| compound | system | theory | remark | result |
|---|---|---|---|---|
| bare α-Al2O3(1-102) | ordered monolayer of the phosphonic acid C4H11O3P (R-PO(OH)2 → RPO3H* + H*, R = butyl, H* on a surface anion) | rev-vdW-DF2 | not checked against measurements; a small difference, which magnifies errors; at one density or more, protons moved, so the layer isn't quite the equation's product | reaction energy per added molecule (on going from 2.74 to 4.11 per nm², negative if favourable) -4.1 eV |
| bare Pt(111) | ordered monolayer of the alcohol C10H5F17O (R-OH → RO* + ½ H2, R = 1H,1H,2H,2H-perfluorodecyl) | rev-vdW-DF2 | not checked against measurements; a small difference, which magnifies errors | reaction energy per added molecule (on going from 2.50 to 3.00 per nm², negative if favourable) 0.1 eV; reaction energy per added molecule (on going from 3.00 to 3.75 per nm², negative if favourable) -0.2 eV |